DFT results

When gahnite (ZnAl2O4) is calculated with PET-OMAD-S (machine-learned potential), the maximum zone-centre vibrational frequency of the computational cell is 746.5 cm^-1. We ran DFT-PBEsol on Li8TeO3 (Pm-3m) and found that its maximum zone-centre vibrational frequency of the computational cell is 715.5 cm^-1.